Relaxed structures from a DFT study of these cases:
- an O vacancy with 2 N in place of 2 O beside it near the interface of orthorhombic Hf0.5Zr0.5O2(100) on amorphous Al2O3
- an O vacancy near the interface of orthorhombic Hf0.5Zr0.5O2(100) on amorphous Al2O3

They can include metastable forms and reference structures, such as a clean host or a free molecule. Learned potentials proposed many of the starting structures, and made any amorphous part.

A periodic cell (Al54Hf25N2O178Zr25, charge +2), relaxed in HSE06:
284
Lattice="11.3069 0 0 0.0483 11.343 0 0 0 24.4208" pbc="T T T"
O 6.218 1.576 0.115
O 7.123 3.963 0.076
O 3.634 8.167 0.11
O 7.519 8.684 0.111
O 4.491 10.765 0.086
O 1.423 3.379 0.201
O 4.705 4.48 0.229
O 8.661 6.103 0.24
O 10.075 10.097 0.387
O 8.932 2.168 0.457
O 11.162 6.48 0.549
O 1.804 10.989 0.529
Zr 6.419 11.082 0.919
Zr 4.154 6.373 1.038
Zr 1.919 1.617 1.149
Zr 8.861 4.248 1.182
Zr 11.1 8.352 1.227
Hf 1.091 5.061 1.422
Hf 9.866 0.628 1.549
Hf 5.542 3.034 1.463
Hf 7.548 7.227 1.509
Hf 3.247 9.73 1.451
O 3.784 1.831 1.824
O 8.156 10.963 1.963
O 10.65 4.068 2.098
O 1.528 8.634 2.085
O 5.909 6.224 2.251
O 9.448 7.942 2.423
O 0.407 1.164 2.505
O 2.799 5.664 2.523
O 5.079 10.231 2.466
O 7.296 3.432 2.574
O 6.057 1.229 2.714
O 3.842 8.027 2.747
O 1.622 3.423 2.809
O 8.349 5.687 2.824
O 10.557 10.306 2.869
O 0.383 6.429 3.12
O 7.095 8.571 3.111
O 2.642 10.982 3.104
O 9.387 1.808 3.195
O 4.877 3.973 3.211
Zr 4.339 0.665 3.704
Zr 8.782 9.684 3.693
Zr 11.138 2.922 3.778
Zr 2.1 7.454 3.781
Zr 6.57 5.157 3.858
Hf 7.55 1.87 4.064
Hf 3.071 4.116 4.107
Hf 9.877 6.406 4.066
Hf 5.316 8.686 4.078
Hf 0.802 10.927 4.091
O 3.191 2.059 4.644
O 7.728 11.15 4.636
O 10.011 4.38 4.678
O 5.46 6.658 4.728
O 0.969 8.899 4.677
O 0.153 1.315 5.133
O 2.417 5.86 5.131
O 9.216 8.139 5.085
O 4.689 10.427 5.12
O 6.937 3.568 5.186
O 5.802 1.337 5.37
O 1.31 3.587 5.418
O 8.081 5.872 5.396
O 3.551 8.161 5.404
O 10.384 10.406 5.442
O 8.859 2.08 5.808
O 4.355 4.353 5.837
O 11.134 6.625 5.817
O 6.619 8.908 5.81
O 2.099 11.135 5.832
Zr 1.956 1.825 6.39
Zr 8.74 4.126 6.385
Zr 4.227 6.408 6.395
Zr 11.007 8.67 6.385
Zr 6.494 10.943 6.369
Hf 9.983 0.665 6.695
Hf 5.486 2.916 6.723
Hf 0.966 5.193 6.704
Hf 7.741 7.468 6.7
Hf 3.251 9.744 6.743
O 3.77 1.797 7.319
O 10.566 4.089 7.311
O 6.053 6.352 7.307
O 8.318 10.882 7.292
O 1.519 8.659 7.371
O 0.45 1.164 7.746
O 2.722 5.726 7.718
O 9.5 8.002 7.736
O 7.248 3.459 7.754
O 5.028 10.262 7.805
O 6.126 1.198 8.014
O 1.599 3.454 8.05
O 8.42 5.716 7.988
O 3.914 7.996 8.033
O 10.662 10.225 8.044
O 9.4 1.839 8.445
O 4.902 4.084 8.481
O 0.388 6.389 8.472
O 7.156 8.603 8.491
O 2.671 10.89 8.498
Zr 4.368 0.639 9.038
Zr 11.087 2.943 9.013
Zr 6.614 5.216 9.004
Zr 2.135 7.434 8.994
Zr 8.844 9.773 9.006
Hf 7.582 1.943 9.346
Hf 3.095 4.084 9.329
Hf 9.864 6.416 9.303
Hf 0.801 10.94 9.302
Hf 5.369 8.669 9.429
O 7.723 11.237 9.931
O 3.236 2.08 9.951
O 10.073 4.423 9.992
O 5.528 6.638 10.01
O 1.205 8.956 10.208
O 0.128 1.314 10.318
O 7.021 3.66 10.333
O 2.497 5.802 10.254
O 9.218 8.15 10.339
O 8.102 5.909 10.547
O 4.692 10.396 10.536
O 3.591 8.053 10.617
O 10.315 10.455 10.625
O 5.763 1.437 10.655
O 1.307 3.594 10.706
O 8.863 2.114 11.097
O 2.018 11.17 11.087
O 11.062 6.7 11.17
O 6.708 8.987 11.173
O 4.403 4.337 11.25
Zr 1.896 1.761 11.534
Zr 8.622 4.176 11.643
Zr 6.564 10.989 11.604
Zr 4.123 6.314 11.67
Zr 10.756 8.735 11.689
Hf 2.75 9.461 11.779
Hf 0.784 5.152 11.894
Hf 7.778 7.379 11.896
Hf 10.026 0.778 12.058
Hf 5.329 2.754 12.206
O 10.451 4.184 12.639
O 2.323 6.109 12.693
O 5.872 7.032 12.674
O 8.391 10.963 12.673
O 3.421 2.122 12.794
O 0.426 1.675 12.908
O 1.183 8.618 12.855
O 7.108 3.32 12.968
O 5.917 0.87 13.149
O 8.193 5.692 13.086
N 9.259 8.216 13.148
O 3.597 8.032 13.319
O 10.831 10.454 13.284
O 2.68 10.585 13.632
O 9.502 1.996 13.793
O 1.385 3.98 13.817
Al 11.023 3.02 13.897
Al 5.242 8.103 13.912
O 5.45 9.846 13.98
Al 9.167 9.915 13.991
Al 1.992 7.237 14.085
Al 2.913 3.066 14.216
O 4.372 4.042 14.165
Al 1.063 9.982 14.241
Al 7.967 2.608 14.313
O 0.234 6.428 14.451
Al 6.384 0.067 14.727
Al 10.079 7.443 14.7
Al 7.833 5.569 14.794
Al 3.961 10.496 14.817
O 6.112 5.886 15.115
O 7.876 10.345 15.192
Al 4.397 5.362 15.331
O 2.666 5.927 15.308
O 1.566 8.511 15.296
O 7.157 1.538 15.358
O 8.241 3.979 15.405
Al 0.955 5.027 15.401
O 10.216 9.089 15.428
O 2.307 2.188 15.523
O 10.915 3.779 15.543
N 5.502 7.209 15.496
O 8.892 6.621 15.698
O 0.813 11.034 15.685
O 4.948 0.226 15.799
O 3.401 9.832 16.335
Al 1.599 1.032 16.53
Al 9.529 3.779 16.653
Al 11.137 9.946 16.685
Al 2.301 8.618 16.922
Al 8.27 10.128 16.922
O 4.356 4.903 17.04
Al 7.357 1.83 17.064
O 1.144 5.193 17.231
Al 6.199 7.826 17.155
O 9.098 2.181 17.309
O 7.88 8.474 17.371
Al 4.372 10.973 17.415
O 9.842 10.783 17.479
O 6.852 6.199 17.614
O 7.308 0.14 17.672
O 6.451 3.099 17.689
Al 2.843 5.63 17.66
Al 8.69 6.771 17.652
O 2.76 0.545 17.788
O 0.43 1.375 17.808
O 9.515 5.059 17.828
O 3.095 7.355 17.807
O 5.377 9.283 17.767
Al 5.91 4.691 17.918
O 0.882 9.19 17.87
O 10.355 7.283 18.184
Al 10.076 1.061 18.345
Al 11.29 5.771 18.507
O 5.067 0.168 18.966
Al 1.642 1.041 19.172
Al 0.107 8.286 19.304
Al 6.937 0.05 19.397
O 3.136 5.324 19.414
O 1.169 6.879 19.44
Al 5.065 9.173 19.506
O 5.853 4.801 19.686
O 10.221 2.131 19.816
O 1.699 2.811 19.763
O 8.119 6.646 19.815
Al 3.027 7.216 19.797
O 5.115 7.429 19.756
O 3.297 9.143 19.842
O 8.87 0.171 19.901
O 10.835 4.771 19.955
O 0.539 11.143 19.976
O 9.891 8.836 20.213
O 6.85 1.572 20.301
O 8.113 3.676 20.335
Al 3.08 3.829 20.3
Al 9.085 5.098 20.294
Al 6.359 6.348 20.297
O 6.478 9.965 20.3
Al 4.459 0.99 20.403
O 4.461 2.745 20.355
Al 0.118 3.2 20.448
O 2.781 0.485 20.461
Al 8.627 1.958 20.633
Al 6.27 3.296 20.557
Al 2.106 10.188 20.728
Al 10.285 10.543 20.666
O 0.902 8.88 20.964
Al 8.949 7.665 21.232
O 9.276 5.972 21.809
O 3.063 7.149 21.795
O 5.023 0.239 21.926
O 2.537 4.269 21.974
O 7.751 8.683 22.048
O 6.394 6.205 22.058
Al 6.348 10.244 22.064
O 0.243 2.754 22.157
O 6.263 3.449 22.337
O 8.771 2.053 22.398
Al 0.29 8.124 22.424
O 2.806 10.079 22.411
O 10.311 10.573 22.411
O 0.48 6.368 22.482
O 5.314 8.861 22.539
Al 2.137 5.889 22.645
Al 3.614 8.537 22.793
Al 1.815 2.963 22.952
O 9.891 8.019 22.955
Al 3.67 0.123 23.085
Al 6.589 7.739 23.093
O 2.75 1.573 23.397
Al 10.208 2.473 23.427
Al 6.063 4.946 23.408
Al 10.114 6.007 23.422
Al 8.845 9.579 23.423
O 7.43 10.856 23.365
Al 7.37 2.46 23.47
O 0.824 8.958 23.846
Al 0.245 10.692 23.823
O 10.082 4.213 23.854
O 11.139 1.106 24.261
O 5.952 6.653 24.334
O 2.431 5.82 24.377

A periodic cell (Al54Hf25N2O178Zr25, charge +2), relaxed in HSE06:
284
Lattice="11.3069 0 0 0.0483 11.343 0 0 0 24.4208" pbc="T T T"
O 6.208 1.577 0.121
O 7.126 3.964 0.091
O 3.637 8.154 0.102
O 7.53 8.669 0.128
O 4.508 10.739 0.095
O 1.418 3.381 0.203
O 4.703 4.478 0.246
O 8.674 6.089 0.266
O 10.088 10.088 0.391
O 8.927 2.156 0.464
O 1.832 10.992 0.512
O 11.176 6.481 0.561
Zr 6.415 11.098 0.976
Zr 4.157 6.376 1.071
Zr 1.918 1.625 1.162
Zr 8.861 4.23 1.213
Zr 11.105 8.354 1.249
Hf 1.093 5.053 1.447
Hf 5.536 3.028 1.477
Hf 7.555 7.21 1.532
Hf 3.255 9.717 1.46
Hf 9.869 0.617 1.559
O 3.787 1.817 1.818
O 8.168 10.948 1.97
O 10.654 4.061 2.113
O 1.54 8.62 2.087
O 5.917 6.196 2.263
O 9.458 7.921 2.431
O 0.411 1.143 2.505
O 2.805 5.643 2.54
O 5.082 10.214 2.47
O 7.297 3.41 2.583
O 6.058 1.207 2.712
O 3.852 8.003 2.735
O 1.628 3.398 2.806
O 8.351 5.665 2.836
O 10.564 10.281 2.861
O 0.394 6.407 3.125
O 7.102 8.56 3.107
O 2.644 10.963 3.1
O 9.391 1.796 3.195
O 4.877 3.947 3.224
Zr 4.337 0.645 3.721
Zr 8.795 9.661 3.708
Zr 11.145 2.898 3.793
Zr 2.107 7.435 3.794
Zr 6.572 5.134 3.881
Hf 7.556 1.85 4.078
Hf 3.073 4.091 4.122
Hf 9.889 6.373 4.077
Hf 5.326 8.659 4.083
Hf 0.805 10.903 4.095
O 3.186 2.035 4.639
O 7.736 11.133 4.626
O 10.017 4.35 4.684
O 5.46 6.635 4.728
O 0.961 8.874 4.661
O 0.147 1.287 5.129
O 2.416 5.838 5.138
O 9.217 8.106 5.081
O 4.685 10.399 5.103
O 6.936 3.541 5.192
O 5.801 1.311 5.365
O 1.311 3.558 5.417
O 8.09 5.835 5.394
O 3.556 8.134 5.392
O 10.378 10.377 5.434
O 8.854 2.051 5.812
O 4.357 4.329 5.838
O 11.136 6.595 5.816
O 6.633 8.885 5.781
O 2.096 11.111 5.818
Zr 1.939 1.795 6.401
Zr 8.748 4.096 6.401
Zr 4.218 6.384 6.409
Zr 10.998 8.643 6.393
Zr 6.502 10.914 6.365
Hf 9.973 0.626 6.711
Hf 5.485 2.89 6.725
Hf 0.973 5.165 6.714
Hf 7.753 7.44 6.687
Hf 3.243 9.716 6.729
O 3.767 1.764 7.299
O 10.575 4.053 7.316
O 6.053 6.319 7.287
O 1.519 8.622 7.32
O 8.305 10.851 7.293
O 0.44 1.133 7.733
O 2.733 5.684 7.723
O 9.506 7.963 7.723
O 7.244 3.442 7.753
O 5.028 10.235 7.756
O 6.129 1.18 8.013
O 8.425 5.689 7.984
O 3.888 7.983 8.03
O 10.618 10.22 8.048
O 1.604 3.413 8.05
O 9.399 1.832 8.444
O 7.15 8.568 8.422
O 4.901 4.032 8.488
O 0.4 6.327 8.456
O 2.663 10.855 8.483
Zr 4.371 0.605 9.005
Zr 11.093 2.901 9.022
Zr 6.608 5.196 8.997
Zr 2.1 7.431 9.011
Zr 8.804 9.737 9.052
Hf 3.093 4.048 9.336
Hf 9.887 6.39 9.292
Hf 0.799 10.835 9.298
Hf 7.59 1.931 9.35
Hf 5.377 8.627 9.382
O 5.439 6.599 9.929
O 7.763 11.264 9.917
O 3.237 2.023 9.954
O 10.092 4.401 10.002
O 0.954 8.849 9.978
O 0.162 1.235 10.306
O 7.023 3.651 10.332
O 2.48 5.771 10.252
O 9.306 8.117 10.319
O 4.733 10.365 10.41
O 8.105 5.906 10.529
O 5.765 1.404 10.674
O 1.314 3.524 10.699
O 3.513 8.075 10.677
O 10.303 10.443 10.677
O 6.891 9 10.961
O 8.888 2.123 11.104
O 2.063 11.011 11.149
O 11.086 6.661 11.188
O 4.381 4.303 11.268
Zr 1.888 1.651 11.503
Zr 4.083 6.3 11.644
Zr 6.567 10.966 11.613
Zr 8.601 4.189 11.654
Zr 10.906 8.731 11.668
Hf 7.862 7.428 11.837
Hf 0.784 5.1 11.863
Hf 3.186 9.575 12.011
Hf 10.007 0.753 12.058
Hf 5.311 2.71 12.203
O 5.908 7.067 12.459
O 10.431 4.205 12.648
O 2.295 6.051 12.705
O 8.403 10.951 12.699
O 3.394 2.068 12.786
O 1.363 8.659 12.83
O 5.107 9.821 12.754
O 0.405 1.677 12.891
O 7.073 3.334 12.95
O 8.106 5.723 13.096
N 9.318 8.225 13.13
O 5.965 0.864 13.198
O 10.88 10.438 13.314
O 3.686 7.784 13.514
O 9.455 2.032 13.817
O 1.377 3.953 13.847
O 2.761 10.586 13.819
Al 10.991 3.017 13.877
Al 5.372 7.79 13.945
Al 9.207 9.906 14.002
Al 2.005 7.209 14.087
Al 2.891 3.005 14.204
O 4.404 3.93 14.199
N 5.539 9.648 14.151
Al 7.907 2.649 14.317
Al 1.112 9.965 14.252
O 0.244 6.431 14.5
Al 10.071 7.432 14.668
Al 6.421 0.065 14.771
Al 7.602 5.689 14.776
O 5.83 6.343 14.961
Al 4.016 10.391 15.007
Al 4.388 5.262 15.299
O 1.604 8.493 15.319
O 7.954 10.397 15.253
O 7.128 1.581 15.4
O 8.076 4.081 15.4
Al 0.941 4.994 15.401
O 2.697 5.884 15.368
O 10.857 3.794 15.511
O 10.222 9.06 15.46
O 2.314 2.197 15.564
O 8.787 6.691 15.631
O 0.828 11.021 15.718
O 4.993 0.196 15.898
O 3.365 9.851 16.516
Al 1.621 1.023 16.552
Al 9.448 3.824 16.561
Al 11.118 9.958 16.694
O 4.413 4.963 17.043
Al 2.252 8.62 16.966
Al 8.271 10.175 16.978
Al 7.332 1.861 17.098
O 1.139 5.174 17.235
O 9.078 2.236 17.279
O 6.872 6.232 17.516
Al 8.742 6.786 17.497
O 7.952 8.529 17.54
O 9.85 10.832 17.51
Al 4.378 11.01 17.497
Al 2.844 5.641 17.625
O 7.303 0.186 17.743
O 9.532 5.1 17.717
O 2.789 0.614 17.839
O 0.45 1.391 17.824
O 6.443 3.126 17.767
O 5.411 9.381 17.819
Al 5.939 4.736 17.949
O 3.032 7.366 17.883
Al 6.347 7.907 17.923
O 0.848 9.207 17.907
O 10.348 7.306 18.101
Al 10.086 1.137 18.292
Al 11.215 5.745 18.446
O 5.032 0.093 19.101
Al 1.646 1.055 19.204
Al 11.333 8.29 19.284
O 3.107 5.372 19.423
Al 6.991 0.083 19.48
O 1.025 6.842 19.456
O 5.634 7.636 19.555
Al 5.068 9.37 19.591
O 5.852 4.879 19.71
O 10.201 2.132 19.804
O 1.692 2.827 19.781
Al 2.741 7.219 19.844
O 10.789 4.754 19.921
O 8.186 6.613 19.865
O 3.339 9.066 19.931
O 8.84 0.184 19.977
O 0.553 11.137 20.014
O 9.885 8.848 20.233
O 6.824 1.614 20.329
O 8.101 3.697 20.347
Al 3.06 3.862 20.31
O 4.451 2.785 20.352
Al 0.1 3.201 20.446
Al 9.096 5.097 20.382
Al 6.47 6.358 20.379
O 6.535 10.034 20.399
O 2.781 0.484 20.493
Al 4.451 1.03 20.484
Al 6.258 3.336 20.568
Al 8.616 1.977 20.654
Al 10.273 10.569 20.682
Al 2.098 10.185 20.755
O 0.94 8.825 20.945
Al 8.98 7.663 21.291
O 3.055 7.124 21.781
O 9.278 5.958 21.883
O 5.007 0.262 21.989
O 2.527 4.27 21.986
O 6.368 6.217 22.102
O 7.761 8.657 22.081
Al 6.339 10.281 22.141
O 0.225 2.758 22.153
O 6.255 3.471 22.348
O 8.765 2.071 22.41
Al 0.306 8.12 22.437
O 2.801 10.07 22.424
O 10.34 10.569 22.419
O 0.49 6.362 22.492
O 5.312 8.856 22.524
Al 2.14 5.877 22.685
Al 3.613 8.527 22.794
Al 1.797 2.96 22.957
O 9.911 8.025 22.962
Al 3.641 0.113 23.138
Al 6.593 7.754 23.135
O 2.74 1.579 23.396
Al 10.204 2.468 23.449
Al 6.053 4.948 23.448
O 7.451 10.857 23.405
Al 7.364 2.465 23.49
Al 10.131 5.993 23.476
Al 8.848 9.572 23.453
Al 0.26 10.688 23.834
O 10.096 4.2 23.884
O 0.841 8.954 23.855
O 11.144 1.103 24.267
O 2.438 5.817 24.402
O 5.953 6.658 24.363

A periodic cell (Al54Hf25N2O178Zr25, charge +1, net moment 1 μB), relaxed in HSE06:
284
Lattice="11.3069 0 0 0.0483 11.343 0 0 0 24.4208" pbc="T T T"
O 6.208 1.592 0.109
O 7.107 3.965 0.085
O 3.623 8.176 0.118
O 7.53 8.672 0.097
O 4.485 10.772 0.093
O 1.393 3.392 0.185
O 4.697 4.49 0.229
O 8.628 6.104 0.172
O 10.073 10.075 0.391
O 8.943 2.18 0.464
O 11.134 6.456 0.517
O 1.802 10.992 0.524
Zr 6.404 11.108 0.948
Zr 1.909 1.633 1.143
Zr 4.144 6.381 1.05
Zr 8.866 4.256 1.153
Zr 11.096 8.312 1.223
Hf 1.076 5.065 1.42
Hf 9.86 0.62 1.547
Hf 5.537 3.043 1.465
Hf 7.546 7.215 1.495
Hf 3.238 9.734 1.458
O 3.775 1.826 1.815
O 8.15 10.959 1.962
O 10.645 4.051 2.08
O 1.526 8.618 2.074
O 5.918 6.194 2.236
O 9.44 7.932 2.412
O 0.404 1.15 2.492
O 2.791 5.652 2.524
O 5.072 10.226 2.469
O 7.3 3.421 2.572
O 6.05 1.223 2.71
O 3.842 8.013 2.739
O 1.618 3.407 2.795
O 8.359 5.678 2.794
O 10.541 10.306 2.876
O 0.373 6.426 3.092
O 7.086 8.559 3.09
O 2.637 10.963 3.114
O 9.386 1.79 3.197
O 4.874 3.961 3.214
Zr 4.335 0.647 3.717
Zr 8.776 9.665 3.692
Zr 11.138 2.898 3.775
Zr 2.1 7.441 3.781
Zr 6.581 5.139 3.854
Hf 7.552 1.855 4.069
Hf 3.067 4.094 4.107
Hf 9.877 6.382 4.064
Hf 5.316 8.663 4.079
Hf 0.794 10.905 4.096
O 3.188 2.038 4.639
O 7.729 11.131 4.631
O 10.013 4.355 4.669
O 5.451 6.632 4.708
O 0.952 8.875 4.655
O 0.148 1.292 5.125
O 2.411 5.839 5.12
O 9.213 8.114 5.072
O 4.685 10.404 5.118
O 6.933 3.547 5.181
O 5.805 1.31 5.372
O 1.309 3.559 5.409
O 8.09 5.842 5.373
O 3.551 8.138 5.394
O 10.384 10.381 5.455
O 8.851 2.05 5.816
O 4.345 4.32 5.838
O 11.134 6.594 5.803
O 6.627 8.882 5.788
O 2.094 11.108 5.834
Zr 1.94 1.796 6.399
Zr 8.745 4.095 6.393
Zr 4.218 6.38 6.397
Zr 11 8.643 6.394
Zr 6.503 10.913 6.373
Hf 9.974 0.627 6.723
Hf 5.481 2.886 6.726
Hf 0.969 5.162 6.705
Hf 7.754 7.438 6.687
Hf 3.251 9.717 6.742
O 3.769 1.74 7.312
O 10.573 4.036 7.316
O 6.061 6.299 7.264
O 1.521 8.632 7.321
O 8.299 10.849 7.311
O 0.444 1.131 7.732
O 7.244 3.434 7.744
O 2.728 5.687 7.701
O 9.508 7.963 7.722
O 5.041 10.228 7.8
O 6.128 1.177 8.032
O 1.607 3.409 8.044
O 8.436 5.682 7.971
O 3.895 7.98 8.024
O 10.614 10.222 8.065
O 0.401 6.321 8.449
O 7.152 8.543 8.44
O 9.395 1.819 8.463
O 4.898 4.017 8.486
O 2.68 10.828 8.521
Zr 4.383 0.6 9.037
Zr 11.102 2.883 9.024
Zr 6.612 5.182 8.985
Zr 2.11 7.421 9.009
Zr 8.805 9.733 9.073
Hf 3.094 4.027 9.341
Hf 9.895 6.388 9.294
Hf 0.81 10.782 9.32
Hf 7.587 1.904 9.378
Hf 5.376 8.607 9.402
O 3.218 2 9.947
O 5.415 6.576 9.887
O 10.119 4.397 10.021
O 0.917 8.803 9.96
O 7.745 11.24 9.958
O 2.499 5.764 10.224
O 0.169 1.196 10.302
O 7.036 3.637 10.321
O 9.31 8.109 10.325
O 8.102 5.893 10.505
O 4.744 10.352 10.522
O 5.75 1.386 10.717
O 1.31 3.502 10.697
O 3.519 8.087 10.685
O 10.318 10.421 10.699
O 6.874 8.981 10.982
O 8.904 2.11 11.122
O 11.066 6.632 11.206
O 2.093 10.942 11.217
O 4.373 4.271 11.267
Zr 1.877 1.589 11.495
Zr 8.597 4.184 11.646
Zr 4.058 6.285 11.628
Zr 10.943 8.71 11.701
Zr 6.549 10.918 11.68
Hf 7.89 7.409 11.829
Hf 0.73 5.045 11.877
Hf 10.021 0.736 12.071
Hf 3.369 9.575 12.108
Hf 5.287 2.717 12.266
O 5.931 7.022 12.375
O 10.399 4.155 12.688
O 2.263 5.989 12.683
O 8.424 10.933 12.685
O 3.367 1.982 12.776
O 1.395 8.625 12.836
O 0.405 1.679 12.9
O 7.093 3.33 12.96
O 8.169 5.72 13.081
O 5.994 0.875 13.222
N 9.319 8.207 13.15
O 5.256 9.702 13.166
O 10.912 10.403 13.321
O 3.701 7.704 13.429
O 9.468 1.98 13.882
O 1.33 3.923 13.88
Al 5.409 7.771 13.856
O 2.876 10.45 13.909
Al 10.972 3.001 13.956
Al 9.223 9.892 13.988
O 4.375 3.778 14.146
Al 2.006 7.167 14.063
Al 2.828 2.921 14.185
Al 7.954 2.699 14.343
Al 1.187 9.92 14.255
O 0.231 6.429 14.51
Al 10.036 7.408 14.718
Al 6.474 0.238 14.8
Al 7.614 5.667 14.759
O 5.848 6.064 14.754
Al 4.206 9.991 15.031
Al 4.409 5.142 15.218
O 7.894 10.435 15.17
O 2.714 5.811 15.315
O 1.643 8.439 15.325
O 7.106 1.705 15.449
O 8.108 4.1 15.414
Al 0.931 5.001 15.416
N 5.484 8.58 15.467
O 10.169 9.06 15.483
O 2.256 2.174 15.567
O 10.803 3.869 15.6
O 8.781 6.644 15.709
O 0.835 10.987 15.692
O 5.134 11.303 15.81
Al 1.646 0.956 16.551
O 3.301 9.912 16.563
Al 9.377 3.93 16.686
Al 11.114 9.961 16.675
Al 8.299 10.244 16.909
O 4.417 4.878 16.964
Al 2.265 8.62 16.986
Al 6.204 8.141 17.125
Al 7.353 1.928 17.156
O 1.175 5.226 17.239
O 9.095 2.282 17.32
O 7.917 8.613 17.41
Al 2.916 5.636 17.549
O 6.657 6.425 17.459
O 9.861 10.877 17.453
Al 4.383 11.002 17.514
O 7.333 0.223 17.697
Al 8.584 6.854 17.687
O 2.814 0.649 17.848
O 0.463 1.364 17.813
O 6.465 3.208 17.768
O 3.136 7.354 17.791
Al 5.933 4.821 17.905
O 0.803 9.165 17.882
O 9.045 5.069 17.981
O 5.368 9.409 17.994
Al 10.098 1.146 18.3
O 10.354 7.157 18.261
Al 0.214 5.846 18.602
O 5.108 0.352 18.977
Al 1.665 1.075 19.196
O 3.131 5.327 19.344
Al 0.075 8.317 19.337
Al 6.919 0.097 19.423
O 1.239 6.974 19.497
O 5.878 4.888 19.671
O 8.008 6.776 19.728
Al 5.028 9.182 19.675
O 10.219 2.134 19.813
O 1.704 2.83 19.778
O 10.871 4.738 19.801
Al 3.078 7.224 19.802
O 8.841 0.191 19.936
O 5.026 7.443 19.887
O 3.253 9.171 19.883
Al 9.066 5.129 19.981
O 0.554 11.178 20.015
O 9.855 8.888 20.159
O 6.849 1.618 20.341
O 8.128 3.703 20.324
Al 3.077 3.863 20.286
Al 6.334 6.408 20.345
Al 4.47 1.066 20.443
O 4.474 2.821 20.375
Al 0.112 3.208 20.436
O 6.431 10.045 20.369
O 2.798 0.514 20.499
Al 6.295 3.358 20.529
Al 8.621 1.985 20.639
Al 10.27 10.58 20.669
Al 2.074 10.224 20.761
O 0.845 8.922 20.989
Al 8.92 7.689 21.158
O 9.331 5.988 21.587
O 3.052 7.162 21.821
O 5.01 0.3 21.974
O 2.526 4.292 21.963
O 7.749 8.703 22.035
O 0.23 2.768 22.145
O 6.431 6.233 22.085
Al 6.325 10.309 22.12
O 6.269 3.499 22.324
O 8.755 2.051 22.403
Al 0.273 8.111 22.427
O 2.789 10.095 22.433
O 10.285 10.561 22.419
O 0.474 6.355 22.456
O 5.303 8.889 22.541
Al 2.131 5.901 22.659
Al 3.602 8.552 22.811
Al 1.8 2.982 22.94
O 9.87 7.983 22.916
Al 3.645 0.142 23.109
Al 6.595 7.771 23.104
Al 10.066 5.998 23.307
O 2.731 1.596 23.405
Al 7.344 2.482 23.449
Al 10.193 2.471 23.42
Al 6.064 4.971 23.422
Al 8.842 9.574 23.414
O 7.429 10.866 23.405
O 10.037 4.221 23.794
O 0.809 8.942 23.846
Al 0.235 10.678 23.83
O 11.127 1.096 24.246
O 5.922 6.683 24.334
O 2.421 5.83 24.386
